Calculated properties

MgCu4Sn (F-43m); r²SCAN + SOC (remark: The undoped crystal's own electrons and holes change the coefficient by 10 μV/K or more up to 10²¹ per cm³ at 300 K, up to 10²¹ at 600 K and up to 10²¹ at 900 K, and the second set's often at heavier doping and lower temperature too. Those values hang on the overlap, and on giving electrons and holes the same relaxation time. r2SCAN can close a real gap. HSE06 gives these bands no gap); undoped Seebeck coefficient at 300 K in the density-of-states scattering model -6 uV/K; undoped Seebeck coefficient at 600 K in the density-of-states scattering model -13 uV/K; undoped Seebeck coefficient at 900 K in the density-of-states scattering model -21 uV/K
tetragonal FeSr2O3Cl (#129), at a temperature of 600 K; r²SCAN+U; Λ_median of heat-carrying phonons 8.3 nm; median group velocity of heat-carrying phonons 2.7 km s⁻¹; median heat-carrier lifetime 2.8 ps
Sr2YFeO5 (Cmc21), at 300 K; r²SCAN+U; intragrain lattice thermal conductivity along a for a grain size of 100 nm 4.5 W/(m K); grain-interior phonon thermal conductivity parallel to b at 100 nm grain size 2.2 W/(m K); lattice thermal conductivity along the c axis within a single 100 nm grain 1.9 W/(m K)
Be2GeSiAs4 (I-4); r²SCAN; stiffness coefficient c11 140 GPa; stiffness coefficient c12 50.5 GPa; stiffness coefficient c13 49.8 GPa; stiffness coefficient c33 143 GPa; stiffness coefficient c44 74.0 GPa; stiffness coefficient c66 74.3 GPa
monoclinic NiSnP2O8 (#11), at a temperature of 300 K; r²SCAN+U; upper cut-off frequency enclosing 50% of the integrated spectral thermal conductivity κ(ω) for 100 nm grains 79 cm⁻¹; upper cut-off frequency enclosing 90% of the integrated spectral thermal conductivity κ(ω) for 100 nm grains 170 cm⁻¹
tetragonal Mo5As4 (#87); r²SCAN; Δa/a0 in percent at a ΔV/V0 of 1% 0.31; linear strain along c (%) per 1% increase in volume 0.38
K3Gd(PO4)2 (P21/m); r²SCAN (remark: without LO-TO splitting); highest optical phonon frequency at Γ 1104 cm⁻¹
Y4Te2SeS4 (C2/m); r²SCAN + SOC; undoped Seebeck coefficient at 900 K in the density-of-states scattering model -787 uV/K
orthorhombic Ca2BN2H (#62), conduction electrons; HSE06 + SOC; Seebeck coefficient (1e+18 cm⁻³ doping, 600 K) -694 uV/K; Seebeck coefficient (1e+19 cm⁻³ doping, 600 K) -496 uV/K; Seebeck coefficient (1e+20 cm⁻³ doping, 600 K) -300 uV/K; Seebeck coefficient (1e+21 cm⁻³ doping, 600 K) -125 uV/K
orthorhombic Pt5Mn3 (#65); GGA-PBEsol; ħω_p (majority spin) 3.4 eV; density of states at the Fermi energy in the majority spin channel 0.20 per eV per atom; majority-spin electron–phonon coupling constant λ 0.15; spin-resolved λtr for the majority channel 0.15; plasma frequency of the minority-spin carriers 2.6 eV; N(EF) for minority spin 0.26 per eV per atom
orthorhombic AuBa (#62); r²SCAN; F_vib including zero-point energy at 50 K 9 meV per atom; F_vib including zero-point energy at 100 K -3 meV per atom; F_vib including zero-point energy at 200 K -44 meV per atom; F_vib including zero-point energy at 298 K -97 meV per atom; F_vib including zero-point energy at 600 K -304 meV per atom; F_vib including zero-point energy at 1000 K -639 meV per atom
InAlO2 (R-3m), at 300 K; r²SCAN (remark: These force constants put the top of the spectrum at 704 cm⁻¹, where frozen waves give 798, so the fit is doubtful); upper cut-off frequency enclosing 50% of the integrated spectral thermal conductivity κ(ω) for 100 nm grains 166 cm⁻¹; upper cut-off frequency enclosing 90% of the integrated spectral thermal conductivity κ(ω) for 100 nm grains 394 cm⁻¹